First-principles data

* Na4InBr5(1 0 0) surface (space group I4/m, #87), thickness t = 4.8 Å: LDA (remark: doubtful: it includes the strain energy of another functional's geometry) surface energy 0.28 J/m2
* Hf3Zr5C4S2O2 (space group Pm, #6): PBEsol volume 13.5 Å³/atom
* CaCoMnGe2 (space group I-4m2), (100) surface, 5.9 Å film: HSE06 (remark: doubtful) work function 3.69 eV
* Zr3Cr2N5 (space group C2/m, #12), neutral V_Zr center (site 2 of 2), pure-element reservoirs, 30-atom supercell: HSE06 (remark: doubtful: it includes the strain energy of another functional's geometry) formation energy 2.01 eV
* SrZn, (001) film, about 12 Å thick: optPBE-vdW calculated band gap 0.00 eV
* CrRh4Ga3 (space group R-3m): PBEsol density of states within about 0.4 eV of the Fermi level 0.551 states/eV per atom, spin polarisation near the Fermi level 56.74 %, largest spin moment on one atom 2.777 μB
* KCaAs(1 0 0) surface (space group P4/nmm, #129), thickness t = 7.6 Å: r2SCAN surface energy 0.56 J/m2
* BeZnSe2 (space group Cm, #8), neutral V_Be center (site 2 of 2), 32-atom host supercell: HSE06 (remark: doubtful: the moment doesn't fit the electron count, so bands are partly filled on this k-mesh) calculated widest gap near the Fermi level 3.046 eV, calculated gap between filled and empty levels 0.000 eV, net spin moment of the cell 1.75 μB, largest spin moment on one atom 0.333 μB